DFT results

Within PET-OMat-S (machine-learned potential), Sn₂Si₂CGe₃ in Amm2, no. 38 is found to have a min. optical phonon freq. at Γ (imag. as negative) of 35.41 1/cm.